{"formula": "clean (111) surface of copper", "case": "reaction Cu-[C4H11Si]* + HfCl4 → Cu-HfCl3* + [C4H11Si]Cl at a full inhibitor layer of butylsilane (bound by SiH3(nBu) → SiC4H11* + ½ H2; 6.1 per nm²), 1.48 nm² cell, gas at 10 Pa", "xc": "transition-state theory on optB88-vdW//r2SCAN+rVV10", "remark": "not checked against measurements; a surface atom is drawn up, over an unknown barrier; from a constrained structure, not a true saddle; with estimated vibrations", "log10(k/s⁻¹) from the adsorbed state at 250 °C": -52.6}
{"formula": "bare (100) face of TiN", "case": "reaction Hf(OtBu)4 → C16H35HfO4* + H* (by C-H scission, with the H going to the surface's N; Hf(OtBu)4 = tetrakis(tert-butoxo)hafnium), 1.78 nm² cell, gas at 10 Pa", "xc": "transition-state theory on rev-vdW-DF2//r2SCAN+rVV10", "remark": "this method missed its lab check on sticking probabilities", "log10(k/s⁻¹) from the adsorbed state at 250 °C": 1.0}
{"formula": "α-cristobalite SiO₂(101) at a coverage of 4.9 Cl nm⁻²", "case": "reaction MoOCl4 → MoOCl4* (with its Mo=O added across a bond of the surface's Si, which opens), 1.63 nm² cell, gas at 10 Pa", "xc": "transition-state theory on HSE06-D3(BJ)//r2SCAN+rVV10", "remark": "r2SCAN+rVV10 missed its lab check on sticking probabilities; with estimated vibrations", "log10(k/s⁻¹) from the adsorbed state at 250 °C": -11.7}
{"formula": "clean (0001) surface of ruthenium", "case": "reaction HfI4 → HfI3* + I* at a full inhibitor layer of acetic acid (bound by AcOH → C2H3O2* + ½ H2; 7.6 per nm²), 1.57 nm² cell, gas at 10 Pa", "xc": "transition-state theory on rev-vdW-DF2//r2SCAN+rVV10", "remark": "not checked against measurements; from a constrained structure, not a true saddle; the inhibitors move aside, over an unknown barrier; the top may be a constrained point on the way into the layer; with estimated vibrations", "log10(k/s⁻¹) from the adsorbed state at 250 °C": -0.5}
{"formula": "amorphous HfO₂ film surface with an areal OH density of 6.7/nm²", "case": "reaction O-H* + HfCl4 → O-HfCl3* + HCl at a full inhibitor layer of pinacolborane (bound by HBpin + H* → BC6H12O2* + H2; 3.3 per nm²), 1.19 nm² cell, gas at 10 Pa", "xc": "transition-state theory on rev-vdW-DF2//r2SCAN+rVV10", "remark": "not checked against measurements; from a constrained structure, not a true saddle; one patch of a glass that a learned potential made; the true top may be higher; with estimated vibrations", "log10(k/s⁻¹) from the adsorbed state at 250 °C": -8.7}
{"formula": "clean (110) surface of tungsten", "case": "reaction MoCl5 → MoCl4* + Cl* at a full inhibitor layer of butylsilane (bound by SiH3(nBu) → SiC4H11* + ½ H2; 4.7 per nm²), 1.48 nm² cell, gas at 10 Pa", "xc": "transition-state theory on optB88-vdW//r2SCAN+rVV10", "remark": "not checked against measurements; from a constrained structure, not a true saddle; other bonds change too; the adsorbed precursor is ionized, so this holds only at about one per cell; the inhibitors move aside, over an unknown barrier; the top is only an upper limit; the top may be a constrained point on the way into the layer; with estimated vibrations", "log10(k/s⁻¹) from the adsorbed state at 400 °C": 4.1}
{"formula": "model ruthenium native oxide, disordered RuO₂ on Ru(0001), OH density 3.8 per nm²", "case": "reaction O-H* + Mo(NtBu)2(NMe2)2 → O-Mo(NtBu)(NHtBu)(NMe2)2* (Mo(NtBu)2(NMe2)2 = bis(tert-butylimido)bis(dimethylamido)molybdenum), 1.57 nm² cell, gas at 10 Pa", "xc": "transition-state theory on rev-vdW-DF2//r2SCAN+rVV10", "remark": "this method missed its lab check on sticking probabilities; a structure isn't fully relaxed; includes a change of the surface's moments; its electronic state is in doubt; one patch of a glass that a learned potential made; with estimated vibrations", "log10(k/s⁻¹) from the adsorbed state at 250 °C": 5.1}
{"formula": "clean (110) surface of molybdenum", "case": "reaction MoF6 → MoF5* + F* at a full inhibitor layer of butanethiol (bound by BuSH → C4H9S* + ½ H2; 5.9 per nm²), 1.54 nm² cell, gas at 10 Pa", "xc": "transition-state theory on rev-vdW-DF2//r2SCAN+rVV10", "remark": "not checked against measurements; each molecule is taken to wait as the bound ion; from a constrained structure, not a true saddle; the adsorbed precursor is ionized, so this holds only at about one per cell; the inhibitors move aside, over an unknown barrier; the top may be a constrained point on the way into the layer; with estimated vibrations", "log10(k/s⁻¹) from the adsorbed state at 400 °C": -1.2}
{"formula": "β-Si₃N₄(0001) slab with coverages of 6.0 nm⁻² for Si-H and 6.0 nm⁻² for NH", "case": "reaction N-H* + Ru(tmm)(CO)3 → N-Ru(CO)3(tmm·H)* (Ru(tmm)(CO)3 = tricarbonyl(trimethylenemethane)ruthenium), 1.50 nm² cell, gas at 10 Pa", "xc": "transition-state theory on ωB97M-V//r2SCAN+rVV10", "remark": "r2SCAN+rVV10 missed its lab check on sticking probabilities; with estimated vibrations", "log10(k/s⁻¹) from the adsorbed state at 250 °C": -16.8}
{"formula": "amorphous MoO3 with 4.1 OH per nm² (a model of molybdenum's native oxide), carrying the product of Ru(PhEt)(Et-chd) → Ru(PhEt)* + Et-chd", "case": "reaction Ru(PhEt)* + H2 → RuH(PhEt·H)*, 1.46 nm² cell, gas at 10 Pa", "xc": "transition-state theory on rev-vdW-DF2//r2SCAN+rVV10", "remark": "not checked against measurements; a lower path may exist; a structure isn't fully relaxed; an approximate top, which may be no true saddle; includes a rearrangement of the surface; its electronic state is in doubt; one patch of a glass that a learned potential made; the precursor's own reaction is doubtful; with estimated vibrations", "log10(k/s⁻¹) from the adsorbed state at 250 °C": 4.8}
{"formula": "clean (0001) surface of cobalt", "case": "reaction MoCl5 → MoCl4* + Cl* at a full inhibitor layer of trimethoxy(propyl)silane (bound by Si(nPr)(OMe)3 → SiC6H15O3* + ½ H2; 1.4 per nm²), less one molecule per cell,, 1.47 nm² cell, gas at 10 Pa", "xc": "transition-state theory on optB88-vdW//r2SCAN+rVV10", "remark": "not checked against measurements; an unconfirmed saddle; its electronic state is in doubt; with estimated vibrations", "log10(k/s⁻¹) from the adsorbed state at 400 °C": 11.1}
{"formula": "hydrogen-passivated Si₀.₅Ge₀.₅(100)-(2×1) surface with a single H on every dimer atom", "case": "reaction MoF6 → MoF5* + F* (opening one of the surface's Si-Ge bonds), 1.22 nm² cell, gas at 10 Pa", "xc": "transition-state theory on rev-vdW-DF2//r2SCAN+rVV10", "remark": "this method missed its lab check on sticking probabilities; a spin crossing wasn't calculated; an electron probably moves on adsorption; from a constrained structure, not a true saddle; its electronic state is in doubt; one random arrangement of the alloy; the path was followed in a higher electronic state; with estimated vibrations", "log10(k/s⁻¹) from the adsorbed state at 250 °C": 1.2}
{"formula": "amorphous Al2O3 with 7.2 OH per nm²", "case": "reaction O-H* + SiHCl3 → O-SiCl3* + H2, 1.11 nm² cell, gas at 10 Pa", "xc": "transition-state theory on HSE06-D3(BJ)//r2SCAN+rVV10", "remark": "r2SCAN+rVV10 missed its lab check on sticking probabilities; a higher saddle may lie on the way; includes a surface proton's move; one patch of a glass that a learned potential made; other bonds change too; the slab has a lower form", "log10(k/s⁻¹) from the adsorbed state at 250 °C": 5.8}